First-principles data

According to DFT-r2SCAN, an O atom (bonded to 1 In, 2 Ga and 1 Zn at 1.85 to 2.40 Å) in InGaZnO4 in the amorphous state (defect-free, melt-quenched sample 8) (remark: such values missed their lab check; a learned potential made the glass) has a nuclear quadrupole coupling constant C_Q of ¹⁷O of 3.24 MHz and a quadrupolar asymmetry parameter ηQ of 0.37.
According to DFT-PBEsol, oxygen-deficient Al-doped rutile TiO2 (2 Ti-site Al and 1 O vacancy in 8 f.u.) (lowest arrangement found, (101) film strained 50% of the way to the lattice of IrO2, space group P1, the ideal rutile cell's axes, single domain at 0 K and fixed strain) (remark: the same calculation in r2SCAN+rVV10 missed its lab check; undoped rutile TiO2 comes out much too soft) has a large-signal out-of-plane permittivity over ±1 MV/cm of 66.5, an out-of-plane ΔP at 1 MV/cm (stiffer polarity) of 5.57 μC cm⁻² and an electrostatic energy density stored at 1 MV/cm in the dielectrically stiffer direction along the film normal of 2.71 J/cm³.
At the DFT (LDA) level, monoclinic HfO2, space group P21/c, doped with nickel (3.12% of cation sites) and containing 1.56% compensating oxygen vacancies (σ = 0, single SQS configuration, Hf31NiO63) (remark: not checked against measurements) shows a minimum pseudocubic lattice parameter of 5.049 Å, an intermediate pseudocubic lattice parameter of 5.132 Å and a pseudocubic long-axis length of 5.217 Å.
According to r2SCAN-D4//ωB97X-D3(BJ), the gas-phase dissociative electron attachment e⁻ + Ir(PF3)2 → Ir(PF3) + PF3⁻ (remark: not checked against measurements) has a thermochemical reaction threshold ΔE(0 K) of 1.94 eV.
At the r2SCAN+rVV10 level, the reaction N-SiHCl2* + NH3 → N-SiHCl(NH2)* + HCl (co-reactant's ligand exchange; following N-H* + SiHCl3 → N-SiHCl2* + HCl; the grafted Si is bonded to one NH of the surface) on β-Si3N4(0001) with 6.0 NH2 and 6.0 NH per nm² (1.50 nm² cell) (remark: not checked against measurements) shows an E_ads of the unreacted molecule (negative = bound) of -0.43 eV, a net reaction energy including product desorption, from separated reactants to separated products of 0.48 eV, an E(separated products, best site found) − E(separated reactants) of 0.42 eV, a reaction energy excluding product desorption (separated reactants to adsorbed products) of 0.02 eV and an E_des of the gaseous product of 0.46 eV.
At the RPBE level, Ni at the Σ3 (111)[1-10] symmetric tilt grain boundary of bcc Mo (Γ = 1/0.69 atoms/nm²) (remark: only its sign in r2SCAN was checked against measurements) shows a Rice-Wang strengthening energy per solute atom (positive = strengthening, negative = embrittling), solute left at its as-cleaved site of 0.21 eV.
At the PBE0-D3(BJ) level, the gas-phase reaction TeFCl → TeCl + F shows a Te-F bond length to the leaving ligand in the reactant of 1.899 Å, a Wiberg-Mayer bond order to the leaving group (total) of 0.67, an inverse compliance constant of the breaking bond of 386 N/m, a Q_Bader(L), L = leaving ligand, reactant geometry of -0.67 e and an electronic bond dissociation energy without fragment relaxation of 360 kJ/mol.
At the PBE0-D3(BJ)//ωB97X-D3(BJ) level, the gas-phase dissociative electron attachment e⁻ + Fe(CO)3(NCMe) → Fe(CO)3⁻ + MeCN (NCMe: acetonitrile) (remark: not checked against measurements; a ground state's spin is unsure) shows a thermochemical reaction threshold ΔE(0 K) of -0.34 eV.
At the r2SCAN+rVV10//rev-vdW-DF2 level, *HN(CH3)2 → *N(CH3)2 + *H on C54-TiSi2(111) (Si-terminated) (remark: not checked against measurements) shows a ΔE of reaction with adsorbates at infinite separation of -0.25 eV.
According to r2SCAN+rVV10, the reaction O-H* + MgCp2 → O-Mg(C5H5)* + CpH (first ligand exchange) on alpha-cristobalite SiO2 (101) surface, single silanol coverage 4.9 /nm² (in-plane supercell area 1.63 nm²) has a ZPE correction to the activation barrier, relative to the adsorbed state of -0.11 eV, a zero-point vibrational contribution to the energy of the activated complex, relative to the separated reactants of -0.12 eV, a ZPE shift of the initial-state adsorption energy (before reaction) of -0.01 eV and a ΔZPE of reaction (separated reactants → separated products) of -0.03 eV.
At the r2SCAN+rVV10 level, the reaction H* + H* → H2(g) (recombinative desorption) at neighbouring atoms of two dimers in one row (Ge-H and Ge-H) on (2×1) phase of H-covered Ge(001) (in-plane supercell area 2.56 nm²) (remark: not checked against measurements) shows a reaction energy to the separated products of 1.65 eV, a surface reaction energy excluding product desorption of 1.60 eV and an E_des of the gaseous product of 0.05 eV.
At the RPBE level, an Cu self-adatom at a close-packed step on Cu(100), Si impurities filling alternate edge positions (remark: the same calculation in r2SCAN+rVV10 missed its lab check on metal adatoms; the added element's arrangement is assumed) shows an energy change on adsorbing a free atom at the step's foot (negative if bound) of -2.784 eV.
According to HISS, V_O with added F near the a-HfO2/a-InGaZn4O7 interface (distance from interface 1 into the amorphous InGaZn4O7: 0.6 Å) (remark: one site in one model; a nearby site is lower; a lower state of another sort isn't counted; includes a wider rearrangement of the stack; a lower structure may be missing; not checked against measurements) has a fluorine binding energy (positive when bound, relative to the free atom) for EF at the top of the valence band of amorphous InGaZn4O7 of 2.18 eV, an energy released on binding a free F atom, with the Fermi level at mid-gap of amorphous InGaZn4O7 of 3.88 eV and a fluorine binding energy (positive when bound, relative to the free atom) for EF at the bottom of the conduction band of amorphous InGaZn4O7 of 5.57 eV.
At the r2SCAN + a Boltzmann size-effect model level, B2 ScCu (space group Pm-3m) ((110) single crystal, transport along [001], fully diffuse surface scattering (p = 0)) (remark: not checked against measurements; its bulk resistivity comes from a calculation that missed its lab check) shows a ρ_film (5 nm, 295 K) of 28.4 μΩ cm, a ρ_film (10 nm, 295 K) of 25.4 μΩ cm and a ρ_film (20 nm, 295 K) of 23.9 μΩ cm.
At the r2SCAN+rVV10 level, the reaction Ga (adatom) + In (top layer) → Ga (top layer) + In (adatom) (incorporation of an adatom) on clean InN (11-20) (in-plane supercell area 1.40 nm²) shows a d_avg(Ga–host) for the Ga adatom's bonds of 2.84 Å.
At the RPBE level, an O_3≡Si• defect near the interface of SiO2 on the polar faces of 4H-SiC (4.6 Å into the amorphous SiO2 from interface 1, the Si face, (0001), of 4H-SiC against SiO2, total charge 0, reaction: Si• + HF → Si-F + H) (remark: one path at one site in one model; the released atom ends up bonded, not free; an end point may not be fully relaxed; not checked against measurements) shows a ΔEFS vs. DB⁰ + HF(g) of -2.55 eV and a ΔE_rxn (separated reactants → separated products) of -0.58 eV.
At the DFT-r2SCAN level, an O atom (bonded to 3 Ga; 3.06 Å from the defect) at interstitial H (charge -1; as H on metal; nearest metals Ga at 1.5 Å, Ga at 1.9 Å, Ga at 2.9 Å, Ga at 3.2 Å and Ga at 3.3 Å) in Ga2O3 in the amorphous state (remark: not checked against measurements; a learned potential made the glass; usually not the lowest form at this charge; without the cell's charged background, about 0.2 eV higher per unit of positive charge; with the core hole its sign may differ) shows an O 1s BE shift (initial state only) vs. mean O BE of the defect-free film of 0.20 eV and an initial-state O 1s core-level binding energy shift relative to the same atom in the defect-free structure of 0.12 eV.
According to DFT-r2SCAN, Al1 Ru1 (space group Pm-3m) (under (110)[1-10] shear, all other stress components relaxed) has a linear-elastic shear modulus of 92 GPa.
At the DFT-PBEsol level, the band of the Si-O stretch of O bonded to Si and two Zn (one mode per cell) at the reacting site after the step O-H* + SiMe3(NMe2) → O-SiMe3* + HNMe2 on hydroxylated wz-ZnO(0001) with 5.6 OH per nm² in bridging positions (1.1 nm² per periodic cell) (remark: not checked against measurements; the slab has an unscreened polarization field; the product may have lower forms; rough, from few k-points) shows an integrated IR absorption intensity per cell, summed over both in-plane polarisations of 34 km/mol.
At the B3LYP-D4/C-PCM level, the aqueous cleavage of the Si-O bond of Si(OH)3-OAs(OH)2 (a cluster model of arsenic-doped oxide) by water (helped by H3PO4) (3 extra explicit H2O, [etchant] = 1 M, associative pathway) (remark: this method missed its lab check) shows a Gibbs free energy increase at 25 °C between the two points that define the ωB97M-V barrier of 62.6 kJ/mol.
According to harmonic transition-state theory on rev-vdW-DF2, the reaction of a surface-bound acac ligand with one O adatom yielding surface-bound CH3C(O)CHC(CH2)O and OH on the (10-11) face of Ru (acac: acetylacetonate) (remark: this method missed its lab check on barriers) has a log10 of the forward reaction rate per site in s⁻¹ at unit coverages and 200 °C of 2.1, a log10 of the forward reaction rate per site in s⁻¹ at unit coverages and 300 °C of 4.0, a log10 of the forward reaction rate per site in s⁻¹ at unit coverages and 400 °C of 5.4 and a log10 of the site-normalized backward rate constant in s⁻¹ at unit coverages, 300 °C of 4.2.
At the PBEsol ΔSCF on r2SCAN geometries level, an interstitial C atom in diamond cubic Si (space group Fd-3m) (charge 0, atom: Si with 4 Si at 2.33 to 2.36 Å, 3.3 Å from the defect) (remark: such values missed their lab check; one k-point can split like atoms by about 0.3 eV; the frozen core may make Si's shifts 10 to 20% too large) shows a Si 2p core-level binding energy shift from the defect-free crystal of -0.21 eV.
According to harmonic transition-state theory on RPBE//rev-vdW-DF2, the reaction C2H5* → C2H4* + H* on Si-terminated Mo3Si(110) has a log10(kf/s⁻¹) at 200 °C of -0.7, a log10(kf/s⁻¹) at 300 °C of 1.5, a log10(kf/s⁻¹) at 400 °C of 3.1 and a log10 of the site-normalized backward rate constant in s⁻¹ at unit coverages, 300 °C of 10.0.
According to r2SCAN-D4//ωB97X-D3(BJ), the gas-phase dissociative ionization e⁻ + HfBr4 → HfBr3⁺ + Br + 2 e⁻ (remark: not checked against measurements) has a thermochemical reaction threshold ΔE(0 K) of 12.14 eV.